First-principles data

## CoPd2NiGe4 (Pm, #6)
SevenNet-0 (machine-learned potential) results
remark: doubtful: it relaxed to a cell whose proportions differ from the given one's by over 8%
lowest optical phonon frequency at Γ (imaginary shown as negative): 50.39 cm⁻¹

## Cd3Se2Te (P3m1, #156), +3% (0001) biaxial strain, out-of-plane dimension fixed
LDA results
lowest optical phonon frequency at Γ (imaginary shown as negative): 30.53 cm⁻¹

## LaZn2Si2 (Imm2, #44)
PET-MAD-S 1.6 (machine-learned potential) results
lowest optical phonon frequency at Γ (imaginary shown as negative): 60.62 cm⁻¹

## InGaSe2 (P-3m1, #164)
PET-OMat-S+D3(BJ) (machine-learned potential) results
lowest optical phonon frequency at Γ (imaginary shown as negative): 17.91 cm⁻¹

## CuAu-ordered Ga2PAs, -3% (001) biaxial strain, out-of-plane dimension fixed
PBEsol results
lowest optical phonon frequency at Γ (imaginary shown as negative): 74.02 cm⁻¹

## C15 Au2Pb, +2% (001) biaxial strain, out-of-plane dimension fixed
EAM (force field) results
lowest optical phonon frequency at Γ (imaginary shown as negative): 40.11 cm⁻¹

## PbHgS2 (P3m1)
WC results
lowest optical phonon frequency at Γ (imaginary shown as negative): 12.03 cm⁻¹

## MgSiAs2 (Pna21)
PET-OMat-S (machine-learned potential) results
lowest optical phonon frequency at Γ (imaginary shown as negative): 58.17 cm⁻¹

## CaF2-type cobalt disilicide, uniaxial [111] strain of +0.5%
LDA results
lowest optical phonon frequency at Γ (imaginary shown as negative): 347.0 cm⁻¹

## TiAlCu2 (P4mm, #99)
PBEsol results
lowest optical phonon frequency at Γ (imaginary shown as negative): 179.4 cm⁻¹

## brookite titanium dioxide (Pbca, #61), +3% (100) biaxial strain, out-of-plane dimension fixed
PBE results
lowest optical phonon frequency at Γ (imaginary shown as negative): 35.76 cm⁻¹

## LaAgO2 (R-3m, #166)
PBEsol results
lowest optical phonon frequency at Γ (imaginary shown as negative): 86.86 cm⁻¹

## AlSb (F-43m), -1.5% uniaxial strain along [001]
PBEsol results
lowest optical phonon frequency at Γ (imaginary shown as negative): 311.4 cm⁻¹
average ε_∞: 11.95
expt.: unstrained AlSb (cubic, F-43m): electronic permittivity = 10.24

## hcp cobalt (P63/mmc, #194), (0001) biaxial strain, ε = +3.6%
EAM (force field) results
lowest optical phonon frequency at Γ (imaginary shown as negative): 176.9 cm⁻¹

## Ag3In (P-3m1, #164), (0001) biaxial strain, ε = +1.2%
PBEsol results
lowest optical phonon frequency at Γ (imaginary shown as negative): 51.78 cm⁻¹

## MnCoB2 (P21/m, #11)
SevenNet-l3i5 (machine-learned potential) results
lowest optical phonon frequency at Γ (imaginary shown as negative): 178.8 cm⁻¹

## 2H-SiC (P63mc), +0.75% biaxial strain in the (0001) plane
PBE results
lowest optical phonon frequency at Γ (imaginary shown as negative): 257.3 cm⁻¹

## MnCd2Al (Fm-3m, #225)
PBEsol results
lowest optical phonon frequency at Γ (imaginary shown as negative): 113.0 cm⁻¹

## HfSnO4 (Cmmm, #65), (001) biaxial strain, ε = +0.8%
PBEsol results
lowest optical phonon frequency at Γ (imaginary shown as negative): 119.8 cm⁻¹

## NbTiN2 (C2, #5)
PET-OMat-S (machine-learned potential) results
lowest optical phonon frequency at Γ (imaginary shown as negative): -135.7 cm⁻¹

## HgCdSSe (Pmm2, #25)
PBEsol results
lowest optical phonon frequency at Γ (imaginary shown as negative): 29.29 cm⁻¹

## Zr2CSn MAX phase
PET-MAD-S 1.6 (machine-learned potential) results
lowest optical phonon frequency at Γ (imaginary shown as negative): 49.21 cm⁻¹

## Ba2ZrTiO6 (P4/mmm, #123), +1% (100) biaxial strain, out-of-plane dimension fixed
PET-MAD-S 1.6 (machine-learned potential) results
lowest optical phonon frequency at Γ (imaginary shown as negative): -312.5 cm⁻¹

## Na2BaMgP2O8 (P-3, #147), -2.25% (0001) biaxial strain, out-of-plane dimension fixed
PBE results
lowest optical phonon frequency at Γ (imaginary shown as negative): 95.05 cm⁻¹
average ε_∞: 2.818
long-wavelength index of refraction (isotropic average): 1.679
n_e − n_o: -0.002